Simulation summary

* sinoite (Si₂N₂O): LDA direction-averaged hole mass mh (harmonic mean) 2.459 m0
* WMoSe₂S₂ (P6̄m2, no. 187), 2 + 2 superlattice: rev-vdW-DF2 direction-averaged hole mass mh (harmonic mean) 0.754 m0
* Zn₄TeSSe₂ (P3m1, no. 156), 1 + 1 superlattice: r2SCAN+D3(BJ) direction-averaged hole mass mh (harmonic mean) 0.316 m0
* Rb₂NaAuO (P4/mmm, no. 123): PBEsol (remark: doubtful) direction-averaged hole mass mh (harmonic mean) 1.304 m0
* In₃GaTeSeS₂ (P3m1, no. 156), 3 + 3 superlattice: r2SCAN+D3(BJ) direction-averaged hole mass mh (harmonic mean) 0.340 m0
* Mg₆SSe₅ (Cm, no. 8): LDA direction-averaged hole mass mh (harmonic mean) 0.607 m0
* Mg₃AsP (Cmme, no. 67), 1 + 1 superlattice: PBE direction-averaged hole mass mh (harmonic mean) 0.483 m0
* CsRbCu2S4 (Amm2), 1 + 1 superlattice: r2SCAN (remark: doubtful) direction-averaged hole mass mh (harmonic mean) 1.418 m0
* GaAlSe₃ (Cc, no. 9): WC direction-averaged hole mass mh (harmonic mean) 1.173 m0
* HfTiO4 (P-4m2): PBE (remark: doubtful) direction-averaged hole mass mh (harmonic mean) 1.155 m0
* orthorhombic SiS2 (Ibam): LDA direction-averaged hole mass mh (harmonic mean) 1.307 m0
* HfZrSn₂O₈ (P1̄, no. 2), 1 + 1 superlattice: PBEsol direction-averaged hole mass mh (harmonic mean) 1.813 m0
* Al2LaYO6 (R32), 1 + 1 superlattice: PBEsol (remark: doubtful) direction-averaged hole mass mh (harmonic mean) 0.984 m0
* Mg₂Zn₂S₃Se (Cm, no. 8), 4 + 4 superlattice: PBE (remark: doubtful) direction-averaged hole mass mh (harmonic mean) 0.549 m0
* Cu₂InGaO₄ (P6̄m2, no. 187), 2 + 2 superlattice: RPBE+D3 (remark: doubtful) direction-averaged hole mass mh (harmonic mean) 3.114 m0
* BaSrHfSnO₆ (F4̄3m, no. 216), 1 + 1 superlattice: LDA (remark: doubtful) direction-averaged hole mass mh (harmonic mean) 1.160 m0